We ran DFT (r2SCAN) on Sr2Mg4GaSn3 (space group P-4m2) and found that its plasma frequency is 3.87 eV, its rms Fermi velocity is 7.19 ×10⁵ m/s, its resistivity times mean free path is 26.7 ×10⁻¹⁶ Ω m², its lowest plasma frequency is 1.00 eV, its highest plasma frequency is 4.68 eV and its resistivity times mean free path along best axis is 18.5 ×10⁻¹⁶ Ω m². When Mn3C2 (space group R-3c) is calculated with DFT (r2SCAN), the plasma frequency is 3.32 eV, the rms Fermi velocity is 4.06 ×10⁵ m/s, the resistivity times mean free path is 20.0 ×10⁻¹⁶ Ω m², the lowest plasma frequency is 2.88 eV, the highest plasma frequency is 4.05 eV and the resistivity times mean free path along best axis is 14.2 ×10⁻¹⁶ Ω m². When Ba5BiP2 (space group I4/mcm) is calculated with r2SCAN+rVV10, the plasma frequency is 0.48 eV, the rms Fermi velocity is 2.17 ×10⁵ m/s, the resistivity times mean free path is 477 ×10⁻¹⁶ Ω m², the lowest plasma frequency is 0.41 eV, the highest plasma frequency is 0.52 eV and the resistivity times mean free path along best axis is 431 ×10⁻¹⁶ Ω m². When HfTi6Nb (space group Amm2) is calculated with DFT (r2SCAN), the plasma frequency is 1.59 eV, the rms Fermi velocity is 1.32 ×10⁵ m/s, the resistivity times mean free path is 29.6 ×10⁻¹⁶ Ω m², the lowest plasma frequency is 1.43 eV, the highest plasma frequency is 1.82 eV and the resistivity times mean free path along best axis is 21.4 ×10⁻¹⁶ Ω m².